Computed values

pristine copper (111) substrate, surface Cu atom (bonded to H and 9 Cu, and to Si of the adsorbate; 0.1 Å above the adsorbate-free surface's top heavy atom; one of 2 alike) beside reacted Si2H6 (split into 2 × SiH3 (on Cu)), coverage = 1.14/nm2 | r2SCAN on r2SCAN+rVV10 geometries (remark: other products may be lower) | initial-state Bader charge of Cu (no core hole): 0.05 e | QTAIM charge of Cu in the presence of the core hole, including the hole's charge: 0.56 e